Computed values

Task: estimate the DD-r2SCAN result for the F_{O}-Mg_{Si} associate in low quartz (silicon(IV) oxide) (net spin 0 μB at charge +1 and 1 μB at charge 0) (remark: it has rearranged away from the named sites; a lower electronic state was found; such values missed their lab check).
Answer: vertical photoluminescence energy for electron capture at charge +1 1.77 eV and vertical photoionization energy for hole emission from charge state +1 8.81 eV

Task: estimate the r2SCAN result for the Li_{Ga}-Be_{i} associate in gallium mononitride (GaN) (net spin 1 μB at charge +1 and 0 μB at charge 0) (remark: it has rearranged away from the named sites; the same atoms are lower as another defect; one charge would lose its carrier to a band; depends on the cell's size; such energies were too low in their lab check).
Answer: vertical photoluminescence energy for electron capture at charge +1 2.23 eV and vertical photoionization energy for hole emission from charge state +1 0.14 eV

Q: What does DD-r2SCAN give for the P_{C}-H_{i} associate in 4H-carborundum (on the quasi-cubic site of C, net spin 1 μB at charge +1 and 0 μB at charge 0, in a metastable form at charge +1) (remark: one charge is never the lowest (negative U); such values missed their lab check)?
A: The vertical photoluminescence energy for electron capture at charge +1 is 2.23 eV, the vertical optical ionization energy, electron to the conduction band, initial charge state 0 is 3.42 eV, the vertical luminescence energy for valence-band hole capture, initial defect charge 0 is 0.08 eV and the vertical photoionization energy for hole emission from charge state +1 is 1.27 eV.

Q: What does DD-r2SCAN give for Ca on Ga's site next to a vacancy of O in β-Ga2O3 [C2/m] (on the O site with 3 Ga neighbours at a mean 1.91 Å and the Ga site with 6 O neighbours at a mean 2.00 Å, net spin 0 μB at charge +1 and 1 μB at charge 0) (remark: one charge is never the lowest (negative U); the host also self-traps holes; such values missed their lab check)?
A: The vertical luminescence energy for valence-band hole capture, initial defect charge 0 is 2.02 eV.

Q: What does DD-r2SCAN give for Si on Hf's site next to a vacancy of O in HfZrO4 [Pc] (on the O site with 2 Hf + 1 Zr neighbours at a mean 2.11 Å, net spin 1 μB at charge -1 and 0 μB at charge -2) (remark: it has rearranged away from the named sites; a lower electronic state was found; the host also self-traps holes; such values missed their lab check)?
A: The vertical luminescence energy for valence-band hole capture, initial defect charge -2 is 4.26 eV and the vertical photoionization energy for hole emission from charge state -1 is 6.23 eV.

Q: What does HISS give for C on O's site next to La on Hf's site in monoclinic HfO2 [P21/c] (on the O site with 4 Hf neighbours at a mean 2.20 Å, net spin 1 μB at charge 0 and 0 μB at charge -1) (remark: such values missed their lab check)?
A: The vertical photoluminescence energy for electron capture at charge 0 is 1.52 eV and the vertical optical ionization energy, electron to the conduction band, initial charge state -1 is 3.93 eV.

Task: estimate the DD-r2SCAN result for a Cr_{Sn} center in tetragonal rutile tin(IV) oxide (net spin 2 μB at charge 0 and 3 μB at charge -1) (remark: such values missed their lab check).
Answer: vertical photoluminescence energy for electron capture at charge 0 1.26 eV, vertical optical ionization energy, electron to the conduction band, initial charge state -1 3.05 eV, vertical luminescence energy for valence-band hole capture, initial defect charge -1 0.94 eV and vertical photoionization energy for hole emission from charge state 0 2.73 eV

Q: What does DD-r2SCAN give for Pt on Zr's site in monoclinic ZrO2 [P21/c] (net spin 1 μB at charge -1 and 0 μB at charge -2, in a metastable form at charge -1) (remark: one charge is never the lowest (negative U); the host also self-traps holes; such values missed their lab check)?
A: The vertical luminescence energy for valence-band hole capture, initial defect charge -2 is 1.63 eV and the vertical photoionization energy for hole emission from charge state -1 is 3.76 eV.

Task: estimate the DD-r2SCAN result for an As_{O} center in alpha-aluminum(III) oxide (net spin 0 μB at charge +3 and 1 μB at charge +2, in a metastable form at charge +3) (remark: it has rearranged away from the named sites; one charge is never the lowest (negative U); such values missed their lab check).
Answer: vertical photoluminescence energy for electron capture at charge +3 3.69 eV, vertical optical ionization energy, electron to the conduction band, initial charge state +2 8.33 eV, vertical luminescence energy for valence-band hole capture, initial defect charge +2 1.82 eV and vertical photoionization energy for hole emission from charge state +3 6.46 eV

Task: estimate the HSE06 result for a V_{P} center in gallium monophosphide (GaP) (net spin 1 μB at charge +2 and 0 μB at charge +1) (remark: one charge is never the lowest (negative U); such energies were too low in their lab check).
Answer: vertical photoluminescence energy for electron capture at charge +2 1.58 eV and vertical photoionization energy for hole emission from charge state +2 0.68 eV

Q: What does DD-r2SCAN give for the Be_{C}-O_{C} associate in diamond (carbon) (net spin 1 μB at charge -1 and 0 μB at charge -2) (remark: such values missed their lab check)?
A: The vertical photoluminescence energy for electron capture at charge -1 is 0.58 eV, the vertical optical ionization energy, electron to the conduction band, initial charge state -2 is 1.07 eV, the vertical luminescence energy for valence-band hole capture, initial defect charge -2 is 4.51 eV and the vertical photoionization energy for hole emission from charge state -1 is 5.01 eV.

Q: What does HISS give for an As_{Se} center in zinc monoselenide (ZnSe) (net spin 1 μB at charge 0 and 0 μB at charge -1) (remark: such values missed their lab check)?
A: The vertical photoluminescence energy for electron capture at charge 0 is 1.50 eV, the vertical optical ionization energy, electron to the conduction band, initial charge state -1 is 2.51 eV, the vertical luminescence energy for valence-band hole capture, initial defect charge -1 is 0.35 eV and the vertical photoionization energy for hole emission from charge state 0 is 1.37 eV.

Task: estimate the r2SCAN result for a Tc_{Si} center in beta-trisilicon tetranitride (net spin 2 μB at charge +1 and 1 μB at charge 0) (remark: such energies were too low in their lab check).
Answer: vertical photoluminescence energy for electron capture at charge +1 3.13 eV, vertical optical ionization energy, electron to the conduction band, initial charge state 0 4.25 eV, vertical luminescence energy for valence-band hole capture, initial defect charge 0 0.74 eV and vertical photoionization energy for hole emission from charge state +1 1.86 eV

Task: estimate the r2SCAN result for the Hf_{Al}-V_{N} associate in aluminium nitride (AlN) (net spin 1 μB at charge +1 and 2 μB at charge 0) (remark: such energies were too low in their lab check).
Answer: vertical photoluminescence energy for electron capture at charge +1 1.43 eV, vertical optical ionization energy, electron to the conduction band, initial charge state 0 2.87 eV, vertical luminescence energy for valence-band hole capture, initial defect charge 0 2.04 eV and vertical photoionization energy for hole emission from charge state +1 3.47 eV

Q: What does HISS give for substitutional manganese on the yttrium site in cubic Y2O3 [No. 206] (Y site with 6 O ligands, mean bond length 2.28 Å, net spin moment 4 μB when the charge is 0 and 5 μB when it is -1) (remark: such values missed their lab check)?
A: The vertical photoluminescence energy for electron capture at charge 0 is 1.35 eV and the vertical optical ionization energy, electron to the conduction band, initial charge state -1 is 5.20 eV.

Q: What does HSE06 give for the Li_{Zn}-F_{i} associate in indium gallium zinc oxide (InGaZnO4) [No. 10] (with its cations ordered, net spin 3 μB at charge +1 and 2 μB at charge 0, in a metastable form at charge 0) (remark: the same atoms are lower as another defect; such energies were too low in their lab check)?
A: The vertical photoluminescence energy for electron capture at charge +1 is 1.41 eV and the vertical photoionization energy for hole emission from charge state +1 is 1.61 eV.